Calculated properties

compound  space group  functional  remark  hole mass (harmonic mean over directions) [m_e]
KInCl2  R-3m  mTASK  doubtful  5.199